1. ZrSnS$_{2}$Se$_{2}$ in Pmn2$_{1}$, two-dimensional crystal, 1 layer: LDA EA 6.3 eV
2. CuMn$_{4}$GaSe$_{8}$ in I$\bar{4}$m2, neutral N interstitial (N$_{\mathrm{i}}$), 28-atom cell: PBEsol density of states within about 0.4 eV of the Fermi energy 0.632 states/eV per atom, near-E$_{F}$ spin polarization -9.62 %, total magnetization of the cell 26.12 Bohr magnetons, max. atomic spin moment m$_{s}$ 3.475 Bohr magnetons